First-principles data

Formula & Case & Functional & Remark & Result \\
\hline
the aqueous cleavage of the Si-Si bond of SiHF2-SiH3 (a cluster model of silicon) by acid hydrolysis with H3O⁺ & 3 further explicit waters, etchant at 1 mol/L, associative path & DLPNO-CCSD(T)/CBS//B3LYP-D4 plus ωB97M-V/SMD solvation & this method missed its lab check; probably too high, as the hydronium must stay beside the bond & Gibbs free energy of activation ΔG‡ at 25 °C for the greatest climb from the reactants or any previously reached minimum 164.9 kJ/mol; log10 of the Eyring rate constant per bond (s⁻¹) at 25 °C and 1 M etchant -16.1 \\
overall reaction Mo(PF₃)₆(g) + 2 N₂O(g) → Mo(s) + 2 POF₃(g) + 4 PF₃(g) + 2 N₂(g) & - & rev-vdW-DF2 & this method missed its lab check, putting depositions too far uphill & ΔE_rxn (electronic) -3.04 eV; Gibbs free energy change at 200 °C for gaseous reactants and products each at 1 bar -7.32 eV; Gibbs free energy change at 300 °C for gaseous reactants and products each at 1 bar -8.12 eV; Gibbs free energy change at 400 °C for gaseous reactants and products each at 1 bar -8.92 eV \\
Ru on the Sc site at the Σ11 (113)[11̄0] symmetric tilt grain boundary in L1_2 Al₃Sc & one solute atom per 1.11 nm² & RPBE & not checked against measurements & lowest segregation energy, referenced to a substitutional site in bulk Al₃Sc (negative values favour segregation) -1.00 eV \\
rhombohedral perovskite AlLaO₃ & substitutional nitrogen on the oxygen site (NO), net spin 1 μB at charge +2 and 2 μB at charge +1, in a metastable form at charge +1 & DFT-r2SCAN & one charge is never the lowest (negative U); a lower electronic state was found; such barriers missed their lab check, and real ones can be far lower & classical hole-capture energy barrier from the crossing of the configuration-coordinate curves, initial charge +1 1.44 eV \\